We ran DFT (r2SCAN) on orthorhombic RbPO3 (space group P212121) and found that its shear modulus is 16 GPa and its E is 40 GPa.

When rhombohedral Li2MnPd3 (space group R-3m) is calculated with DFT (r2SCAN), the theoretical electronic band gap is 0.00 eV.

When orthorhombic WOSe (space group Pbca) is calculated with r²SCAN+rVV10, the crystallographic density Dx is 9.63 g/cm³, the signed distance to the hull of all other phases (positive above) is 85 meV atom⁻¹ and the crystal binding energy relative to isolated atoms is 5.95 eV per atom.

When tetragonal Ca3MgFe4Sn12 (space group P42/mmc) is calculated with DFT (r2SCAN), the total magnetic moment per atom is 0.00 Bohr magnetons per atom.

When tetragonal Hf2Nb2Fe4Ge3Si4 (space group I4/mmm) is calculated with r²SCAN, harmonic, the r2SCAN-calculated lowest optical vibrational frequency at Γ (minus sign for imaginary modes) is 93 1/cm, the highest Γ-point phonon frequency without LO-TO splitting (r2SCAN) is 455 1/cm, the r2SCAN frequency of the softest cell-doubling mode (imaginary shown as negative) is 52 1/cm, the most negative vibrational frequency with the r2SCAN meta-GGA (0 if all frequencies are real) is 0 1/cm, the maximum phonon frequency (r2SCAN) is 462 1/cm and the mean phonon wavenumber at the r²SCAN level is 225 1/cm.

We ran DFT (r2SCAN) on monoclinic YBiS3 (space group C2/m) and found that its formation energy from the elements is -1.38 eV per atom.

When orthorhombic Dy2MgS4 (space group Cmc21) is calculated with DFT (PBEsol), the atomic volume is 21.0 Å³ per atom.

We ran r²SCAN+rVV10 on Rb2K2ZrPo4 (space group P212121) and found that its atomic volume is 42.4 Å³ per atom.

We ran DFT (r2SCAN) on monoclinic Y2ScN3 (space group C2/m) and found that its formation energy from the elements is -1.89 eV per atom.

We ran r²SCAN+U on monoclinic CoIrO3 (space group C2/m) and found that its atomic volume is 11.5 Å³ per atom.

When tetragonal CaCrO2 (space group P4/mmm) is calculated with derived from the RPA on the spins' coupling (on r²SCAN+U's orbitals), the EFM − E_AFM for the lowest antiparallel configuration (RPA) is 359 meV per magnetic atom.

We ran DFT (r2SCAN) on tetragonal RbOsO4 (space group I41/a) and found that its crystallographic density Dx is 4.98 g/cm³, its signed distance to the hull of all other phases (positive above) is -17 meV atom⁻¹ and its crystal binding energy relative to isolated atoms is 4.77 eV per atom.

When orthorhombic LaIn2 (space group Imma) is calculated with DFT (r2SCAN), the bulk modulus B is 58 GPa.

We ran r²SCAN+U on monoclinic Ca2NiMoO6 (space group C2/m) and found that its crystallographic density Dx is 4.79 g/cm³ and its signed distance to the hull of all other phases (positive above) is 34 meV atom⁻¹.

When the (100) surface of NaBa2Fe3O7 (space group P-421m) is calculated with r²SCAN+U, the specific surface energy is 0.60 J m-2.

When orthorhombic Sr3RhO5 (space group Pcca) is calculated with DFT (r2SCAN) (remark: the magnetic order is undecided), the maximum on-site magnetic moment is 0.51 Bohr magnetons, the saturation magnetisation μ_0M_s is 0.09 T, the abs(P(EF)) is 100 % and the lowest energy among non-FM spin configurations, referenced to FM is 0.0 meV per magnetic atom.

When PbMoO3 (space group Fd-3m) is calculated with r²SCAN+U, the atomic volume is 14.3 Å³ per atom.

We ran DFT (r2SCAN) on triclinic Ru3Pt3Ga (space group P1) and found that its crystallographic density Dx is 15.61 g/cm³, its signed distance to the hull of all other phases (positive above) is 80 meV atom⁻¹, its crystal binding energy relative to isolated atoms is 5.73 eV per atom and its density of states at the Fermi level is 0.69 per eV per atom.

When rhombohedral VSe (space group R-3m) is calculated with hybrid DFT (HSE06), the theoretical electronic band gap is 2.26 eV.

When the (100) facet of orthorhombic Cu2AuSn (space group Pmmn) is calculated with DFT (PBEsol), the workfunction is 4.49 eV.

When the (0001) facet of trigonal LiSr6Ca4Cr6O26 (space group P-3) is calculated with DFT (r2SCAN), the workfunction is 3.58 eV.

When orthorhombic Lu2Ni9Al (space group Cmmm) is calculated with DFT (r2SCAN), the atomic volume is 13.2 Å³ per atom.

We ran DFT (r2SCAN) on monoclinic Li6Nb4Mn5H30 (space group C2/m) and found that its atomic volume is 6.7 Å³ per atom.

We ran r²SCAN+U on monoclinic Li4Pb3Ni3Nb2O16 (space group Cm) and found that its theoretical electronic band gap is 1.28 eV.